DFT results

Ni8Cu (I4/mmm, no. 139) / DFT-r2SCAN / density of states N(E) averaged over approximately E_F ± 0.4 eV: 1.190 states/eV per atom / spin polarization P close to the Fermi level: -74.88 % / maximum spin magnetic moment on a single atom: 0.719 μ_B
infinite-layer CaCuO2, nitrogen substituting for oxygen, 1 in 16 / optPBE-vdW / density of states N(E) averaged over approximately E_F ± 0.4 eV: 0.321 states/eV per atom
LaSn2Sb (P4/mmm, no. 123), arsenic substituting for antimony, 1 in 8 / DFT-HSE06 / density of states N(E) averaged over approximately E_F ± 0.4 eV: 0.492 states/eV per atom
cubic BaMoO3, hafnium substituting for molybdenum, 1 in 8 / DFT-PBEsol / density of states N(E) averaged over approximately E_F ± 0.4 eV: 0.363 states/eV per atom
Y5Si3 (P63/mcm, no. 193), chromium substituting for yttrium (15-fold site), 1 in 20 / HISS / density of states N(E) averaged over approximately E_F ± 0.4 eV: 0.383 states/eV per atom / spin polarization P close to the Fermi level: 1.52 % / total spin moment per cell: 2.784 μ_B / maximum spin magnetic moment on a single atom: 4.119 μ_B
Sr3PdP4 (Immm, no. 71), calcium substituting for strontium (8-fold site), 1 in 12 / DFT-HSE06 / density of states N(E) averaged over approximately E_F ± 0.4 eV: 0.122 states/eV per atom
Nb2Mo2S7Se (Pm), N substituting for S (site 2 of 7), 1 in 14 / r²SCAN+D3(BJ) / density of states N(E) averaged over approximately E_F ± 0.4 eV: 0.495 states/eV per atom
B2 TiRu (Pm-3m), Mo substituting for Ti, 1 in 16 / DFT-r2SCAN / density of states N(E) averaged over approximately E_F ± 0.4 eV: 0.357 states/eV per atom
LaYRu2Zn (Cm, no. 8), hafnium substituting for yttrium, 1 in 6 / DFT-PBEsol / density of states N(E) averaged over approximately E_F ± 0.4 eV: 0.777 states/eV per atom
Ba2IrGaN (P4/mmm) / DFT-PBEsol / density of states N(E) averaged over approximately E_F ± 0.4 eV: 0.571 states/eV per atom
Sc4SbTe3 (Cmmm), neutral Sc interstitial, 32-atom cell / DFT-HSE06 / density of states N(E) averaged over approximately E_F ± 0.4 eV: 0.527 states/eV per atom
RuIr2Si2 (P-3m1), Pd substituting for Ir, 1 in 12 / DFT-HSE06 / density of states N(E) averaged over approximately E_F ± 0.4 eV: 0.313 states/eV per atom
MgLa2MoO6 (C2/m, no. 12), antimony substituting for magnesium, 1 in 4 / DFT-r2SCAN / density of states N(E) averaged over approximately E_F ± 0.4 eV: 0.184 states/eV per atom / spin polarization P close to the Fermi level: 95.67 % / total spin moment per cell: 9 μ_B / maximum spin magnetic moment on a single atom: 1.618 μ_B
BaSrCo3O5 (Imm2) / OFR2 / density of states N(E) averaged over approximately E_F ± 0.4 eV: 0.647 states/eV per atom / spin polarization P close to the Fermi level: -56.65 % / maximum spin magnetic moment on a single atom: 2.240 μ_B
Zr2Ta3Ge4 (P21/c, no. 14) / DFT-PBEsol / density of states N(E) averaged over approximately E_F ± 0.4 eV: 0.371 states/eV per atom
Ti3As (I-4, no. 82), vanadium substituting for titanium (next to 2 As and 10 Ti), 1 in 24 / HISS / density of states N(E) averaged over approximately E_F ± 0.4 eV: 0.453 states/eV per atom